RuAl/Hf0.5Zr0.5O2/RuAl capacitor (polar Pca2_1 (001) film, (110) electrodes, short-circuited), 8 cation planes thick, ordered alloy, CsCl-type RuAl strained to fit the film, abrupt single-domain model, polarization counted from cubic fluorite, with 1/2 F added for each outermost cation at its top interface, at the top electrode
functional: TASK on r2SCAN+rVV10 geometries
remark: the same calculation in r2SCAN+rVV10 missed its lab check; includes any change in the interface's bonding
Φn(P away from electrode) − Φn(P toward electrode): -0.76 eV

short-circuited Pt/o-Hf0.5Zr0.5O2/Pt heterostructure (polar Pca2_1 phase, all layers (111)-oriented), 6 cation planes thick, ordered alloy, fcc Pt strained to fit the film, abrupt single-domain model, polarization counted from cubic fluorite, with 1 O added for each outermost cation at its top interface, at the bottom electrode
functional: RPBE on r2SCAN+rVV10 geometries
remark: the same calculation in r2SCAN+rVV10 missed its lab check; an electrode reconstructed; includes any change in the interface's bonding
Φn(P away from electrode) − Φn(P toward electrode): 0.19 eV

metal–ferroelectric–metal stack (Pca2_1 Hf0.5Zr0.5O2 (001) film, NbN (001) electrodes, short-circuited), 8 cation planes thick, ordered alloy, rock-salt NbN strained to fit the film, abrupt single-domain model, polarization counted from cubic fluorite
functional: RPBE on r2SCAN+rVV10 geometries
remark: the same calculation in r2SCAN+rVV10 missed its lab check; the electrode is strained by up to 6.6%; includes any change in the interface's bonding
Φn(P away from electrode) − Φn(P toward electrode): 1.11 eV

wurtzite-type ZnO(0001) layer contacted on both sides by grounded MoSi2(110) electrodes, 8 cation planes thick, tetragonal MoSi2 strained to fit the film, abrupt single-domain model
functional: RPBE on r2SCAN+rVV10 geometries
remark: the same calculation in r2SCAN+rVV10 missed its lab check; the electrode is strained by up to 5.6%; carriers spilled into the film in r2SCAN+rVV10, so barriers and fields reflect a pinned band edge, not the interface; includes any change in the interface's bonding
Φn(P away from electrode) − Φn(P toward electrode): -0.78 eV

shorted ferroelectric capacitor with P4mm PbZr0.5Ti0.5O3(001) meeting the terminal Ir plane of IrAl(001) at both interfaces, 16 cation planes thick, ending in (Zr,Ti)O2 below and PbO above, ordered alloy, CsCl-type IrAl strained to fit the film, abrupt single-domain model, at the bottom electrode
functional: r2SCAN+rVV10
remark: this method missed its lab check; the electrode is strained by up to 5.7%; sensitive to the k-mesh; carriers spilled into the film in r2SCAN+rVV10, so barriers and fields reflect a pinned band edge, not the interface; includes any change in the interface's bonding
Φn(P away from electrode) − Φn(P toward electrode): 1.51 eV
effective electrode screening length (λ_eff): 0.087 Å

short-circuited Mo(110)/HfO2(001)/Mo(110) capacitor with a polar Pca2_1 film, 8 cation planes thick, bcc Mo strained to fit the film, abrupt single-domain model, polarization counted from cubic fluorite, with 1/2 N added for each outermost cation at its top interface, at the bottom electrode
functional: LDA on r2SCAN+rVV10 geometries
remark: the same calculation in r2SCAN+rVV10 missed its lab check; includes any change in the interface's bonding
Φn(P away from electrode) − Φn(P toward electrode): -0.45 eV

short-circuited Ru(0001)/Hf0.5Zr0.5O2(111)/Ru(0001) capacitor with a polar Pca2_1 film, 6 cation planes thick, ordered alloy, hcp Ru strained to fit the film, abrupt single-domain model, polarization counted from cubic fluorite, with Al in place of the metal of the electrode's first plane at its top interface, at the bottom electrode
functional: TASK on r2SCAN+rVV10 geometries
remark: the same calculation in r2SCAN+rVV10 missed its lab check; includes any change in the interface's bonding
Φn(P away from electrode) − Φn(P toward electrode): -0.32 eV

MFM capacitor at V = 0 (film: Pca21 ZrO2 (001), both electrodes: MoN (0001) with N termination), 8 cation planes thick, NiAs-type MoN strained to fit the film, abrupt single-domain model, polarization counted from cubic fluorite
functional: PBEsol on r2SCAN+rVV10 geometries
remark: the same calculation in r2SCAN+rVV10 missed its lab check; the electrode is strained by up to 7.6%; an electrode reconstructed; includes any change in the interface's bonding
Φn(P away from electrode) − Φn(P toward electrode): -1.64 eV

a shorted capacitor of polar (Pca21) ZrO2 (001) between Au(111) electrodes, 8 cation planes thick, fcc Au strained to fit the film, abrupt single-domain model, polarization counted from cubic fluorite
functional: PBEsol on r2SCAN+rVV10 geometries
remark: the same calculation in r2SCAN+rVV10 missed its lab check; an electrode reconstructed; includes any change in the interface's bonding
Φn(P away from electrode) − Φn(P toward electrode): -0.17 eV

wurtzite AlN(0001) capacitor with short-circuited Pt(111) electrodes, 8 cation planes thick, fcc Pt strained to fit the film, abrupt single-domain model, with 1 N added for each outermost cation at its top interface, at the top electrode
functional: PBEsol on r2SCAN+rVV10 geometries
remark: the same calculation in r2SCAN+rVV10 missed its lab check; an electrode reconstructed; includes any change in the interface's bonding
Φn(P away from electrode) − Φn(P toward electrode): 1.63 eV

a shorted capacitor of polar (Pca21) Hf0.5Zr0.5O2 (001) between Mo(110) electrodes, 8 cation planes thick, ordered alloy, bcc Mo strained to fit the film, abrupt single-domain model, polarization counted from cubic fluorite, with 1/6 O removed for each outermost cation at its top interface, at the bottom electrode
functional: LDA on r2SCAN+rVV10 geometries
remark: the same calculation in r2SCAN+rVV10 missed its lab check; includes any change in the interface's bonding
Φn(P away from electrode) − Φn(P toward electrode): 0.05 eV

short-circuited Ni/o-Hf0.5Zr0.5O2/Ni heterostructure (polar Pca2_1 phase, all layers (001)-oriented), 8 cation planes thick, ordered alloy, fcc Ni strained to fit the film, abrupt single-domain model, polarization counted from cubic fluorite
functional: LDA on r2SCAN+rVV10 geometries
remark: the same calculation in r2SCAN+rVV10 missed its lab check; includes any change in the interface's bonding
Φn(P away from electrode) − Φn(P toward electrode): -0.43 eV